Simulation summary

| Crystal | Symmetry | System | Functional | Remark | Result |
|---|---|---|---|---|---|
| BaBi3 | Pm-3m | r2SCAN structure | LAK + Boltzmann transport with a constant mean free path | the same calculation in r2SCAN missed its lab check; without dispersion, so weakly bound layers or chains may lie too far apart; the lattice has imaginary phonons at 295 K in one or more functionals | n$_{H}$(295 K) from the magnitude of the mean Hall coefficient 4.62 ×10²² cm⁻³; 295 K Hall mobility per nm of MFP 1.01 cm²/Vs |
| O-doped wurtzite AlN with O on 6.25% of anion sites and charge-compensating vacancies on 2.08% of cation sites | - | zero stress, Al$_{47}$N$_{45}$O$_{3}$ supercell, homogeneous polarization switching via the layered hexagonal phase | r2SCAN+rVV10 | - | cell volume per cation at the saddle point 19.55 Å³; saddle-point c/a ratio 1.304; calculated band-gap energy (at the transition state) 3.95 eV |
| gaseous [La(NHMe)3]2 | - | - | PBE0-D3(BJ) | - | dipole moment μ 0.01 D; orbital energy of the HOMO -5.46 eV; calculated HOMO-LUMO energy gap 4.78 eV; ZPE 825.0 kJ/mol; S°(298 K) 770 J/(mol K); strongest IR band position (harmonic) 450 cm^-1 |
| bare, unpassivated ($\bar{1}$11) surface of the monoclinic polymorph of ZrO$_{2}$ | - | surface Zr atom (bonded to 7 O, and to F of the adsorbate; 1.4 Å below the adsorbate-free surface's top heavy atom) beside reacted hexafluorobutadiene (split into C4F4 (on O and Zr) and 2 × F (on Zr)), at a coverage of 0.75/nm² | PBEsol ΔSCF on r2SCAN+rVV10 geometries | its lab check passed, but had no case like this; its calibration, in a metal, may not carry over; other products may be lower; less sure for a transition metal in a compound | Zr 3d5/2 binding energy (referenced to the vacuum level of the adsorbate-free surface, calibrated to one measured line) 186.30 eV |
| bare (110) face of molybdenum | - | MoCl5 adsorbed on a full inhibitor layer of trimethoxy(phenyl)silane (bound by SiPh(OMe)3 → SiC9H13O3* + ½ H2; 1.3 per nm²), slab cell with a surface area of 1.54 nm² | transition-state theory on optB88-vdW//r2SCAN+rVV10 | not checked against measurements; with estimated vibrations | Arrhenius parameter E$_{a}$ of molecular desorption at 400 °C 3.48 eV; decadic logarithm of the molecular desorption rate constant in s⁻¹ at 250 °C -15.5; decadic logarithm of the molecular desorption rate constant in s⁻¹ at 400 °C -8.0; decadic logarithm of the molecular desorption rate constant in s⁻¹ at 550 °C -3.2 |
| gaseous GaH(NEtMe) | - | name: (ethylmethylamido)hydridogallium | B2GP-PLYP-D3(BJ)//ωB97X-D3(BJ) | not checked against measurements | VIE 7.51 eV; adiabatic ionization energy (AIE) 6.25 eV; vertical first electron affinity 0.66 eV; adiabatic electron affinity (EA_a) 1.25 eV; vertical detachment energy (VDE) of the anion 1.61 eV |
| α-cristobalite SiO$_{2}$(101) surface with 4.9 single silanol groups per nm² | - | band of the O-H stretch of hydrogen-bonded OH bonded to Si (the lower in wavenumber of 2 such; one mode per cell) at the reacting site after the step O-H* + HfCp(NMe2)3 → O-Hf(C5H5)(NMe2)2* + HNMe2, A$_{cell}$ = 1.6 nm² | PBEsol | not checked against measurements; the product may have lower forms | IR intensity per cell with the field normal to the surface 850 km/mol |
| beta-Ga2O3 | C2/m | Sc on Ga's site, charge 0, on the Ga site with 6 O at 1.94 to 2.07 Å | r²SCAN | - | average net Bader charge of 3 oxygen atoms at a distance of 2.0 Å from the defect centre -1.31 e; Bader partial charge q on one oxygen atom lying 2.1 Å from the defect center -1.33 e; average net Bader charge of 2 oxygen atoms at a distance of 2.2 Å from the defect centre -1.33 e; average net Bader charge of 2 gallium atoms at a distance of 3.1 Å from the defect centre 2.00 e; average net Bader charge of 2 gallium atoms at a distance of 3.2 Å from the defect centre 2.00 e; average net Bader charge of 3 gallium atoms at a distance of 3.3 Å from the defect centre 1.91 e |
| dissociation of adsorbed CH$_{2}$CH$_{2}$OH into adsorbed CH$_{2}$CHOH and H on Ir(111) | - | - | optB88-vdW//rev-vdW-DF2 | not checked against measurements | energy of reaction with all species adsorbed separately -0.15 eV |
| Hf(NMe2)4 adsorbed on bare AlN(10-10) | - | 0.59 intact molecules per nm² | r2SCAN+rVV10 | partly dissociated, with a bond stretched by over 18% | net atoms-in-molecules (Bader) charge on the adsorbate -0.44 e; vacuum level shift upon adsorption -0.87 eV |
| monoclinic hafnium oxide | P2$_{1}$/c, monoclinic | Ni$_\text{Hf}$ defect, overall spin moment 1 μB when the defect charge is -1, 2 μB when it is -2 | r²SCAN | the spin is unsure; such barriers missed their lab check, and real ones can be far lower | ΔE$_{b}$ for electron capture, q = -1 (classical, from potential energy curves along the configuration coordinate) 1.21 eV; Marcus activation energy for electron capture by the defect in charge state -1 1.42 eV |
| gas-phase electron-impact dissociative ionization MoH + e⁻ → Mo⁺ + H + 2e⁻ | - | - | B2GP-PLYP-D3(BJ)//ωB97X-D3(BJ) | not checked against measurements | thermodynamic threshold (T = 0 K) 9.29 eV |